First-principles data

Ba₄AgPbP (space group P4/mmm, no. 123); GGA-PBEsol; theoretical bandgap: 0.00 eV
SrAgCl (space group P4/nmm, no. 129); vdW-DF3-opt2; crystal density: 5.08 g/cm3; decomposition energy ΔEd (compound minus competing phases): 158 meV/atom; electronic density of states at the Fermi level N(EF): 0.31 per eV per atom
CaMg₆ZrB₄ (space group P3m1, no. 156); r²SCAN; ΔEf: -0.28 eV atom⁻¹
Ba6P2NCl3 (space group C2/m); an independent-particle absorption spectrum (r2SCAN, shifted to HSE06's gap); E(α = 1 μm⁻¹): 1.86 eV; ion-clamped dielectric constant within the independent-particle approximation (IPA): 5.08; polarization anisotropy of the absorption onset: 0.30 eV; theoretical energy of the absorption threshold above the fundamental gap: 0.07 eV
LaDyAl4 (space group F-43m); r²SCAN (remark: 4f moments left out); total magnetic moment per atom: 0.00 μ_B/atom
Si₂TeO₇ (space group P-1, no. 2); r2SCAN+rVV10; mean atomic volume: 12.8 Å3/atom
KHS (space group P4/nmm); r²SCAN; total magnetic moment per atom: 0.00 μ_B/atom
Ca₃Zn₂As₂H₄ (space group R-3m, no. 166); r²SCAN; ΔEf: -0.70 eV atom⁻¹
rutile RuO₂; GGA-PBEsol; crystal density: 7.17 g/cm3; electronic density of states at the Fermi level N(EF): 0.57 per eV per atom; vs expt.: density = 6.97 g/cm³ (rutile)
PaPtSn (space group F-43m, no. 216); GGA-PBEsol; crystal density: 12.59 g/cm3; electronic density of states at the Fermi level N(EF): 1.31 per eV per atom
SbNF₈ (space group P1, no. 1); the Bethe-Salpeter equation (on r2SCAN's bands); lowest singlet exciton binding energy from the Bethe–Salpeter equation: 1.582 eV
MgCuIn (space group P63/mmc), wavelength: 250, thickness: 10; PBEsol, for the best-conducting or the mean polarisation; lowest plasmon energy ħω_p (highest-conductivity or averaged polarization): 11.92 eV
Lu₂GeC (space group P6₃/mmc, no. 194), wavelength: 450, thickness: 10; r2SCAN+rVV10, for the best-conducting or the mean polarisation; lowest plasmon energy ħω_p (highest-conductivity or averaged polarization): 16.94 eV
C14 ReBe₂; r²SCAN; ΔEf: -0.41 eV atom⁻¹
K2MoO3(TeO3) (space group R3m); r²SCAN; total magnetic moment per atom: 0.00 μ_B/atom
CaBeGe (space group P4/nmm); r2SCAN+rVV10; theoretical bandgap: 0.00 eV
CaSiBr (space group P-3m1); LDA; total magnetic moment per atom: 0.00 μ_B/atom
Hf₂RuPtAs₂ (space group P-4m2, no. 115); GGA-PBE; total magnetic moment per atom: 0.00 μ_B/atom
TaGaAl2 (space group I4/mmm); r²SCAN; total magnetic moment per atom: 0.00 μ_B/atom
Pt₂GaAl₃ (space group P-4m2, no. 115); r2SCAN+rVV10; mean atomic volume: 17.1 Å3/atom
BaMg₂Cu₄Ge₂ (space group P4/mmm, no. 123); GGA-PBEsol; theoretical bandgap: 0.00 eV
Ag₂FeGaS₄ (space group I-4, no. 82); r2SCAN+rVV10; total magnetic moment per atom: 0.00 μ_B/atom
MgCdSn₂P₄ (space group I-4, no. 82); HSE06; ΔEf: -0.28 eV atom⁻¹
TaO2F (space group Pmma); HSE06, of the electrons alone, at long wavelengths; birefringence Δn: 0.332; index of refraction: 1.885